Simulation summary

MoReS4, sheet, +2% biaxial strain in its plane by PET-OMAD-S (machine-learned potential) (remark: without LO-TO splitting) -> highest zone-center phonon frequency 404 cm⁻¹
ZrMoTi2O8 (C222) by PET-OMat-S (machine-learned potential) (remark: without LO-TO splitting) -> highest zone-center phonon frequency 758 cm⁻¹
NaLiAu2Ge2 (Imm2) by PET-OMat-S (machine-learned potential) (remark: without LO-TO splitting) -> highest zone-center phonon frequency 235 cm⁻¹
GaNbC2 (No. 186) by MACE-MPA-0 (machine-learned potential) (remark: doubtful: it relaxed to a cell whose proportions differ from the given one's by over 8%; without LO-TO splitting) -> highest zone-center phonon frequency 564 cm⁻¹